Simulation summary

B4N3P (Cm, No. 8), (001) in-plane biaxial strain of -1.5% by DFT (PBE) => harmonic mean of the directional hole effective masses 0.342 m0, E_strain 6.943 meV/atom, average of the two in-plane principal stresses (tension taken as positive) -10.27 GPa
CSi7 (Amm2), +2.4% biaxial strain in the (100) plane by DFT (LDA) => mean atomic volume 17.4 Å^3/atom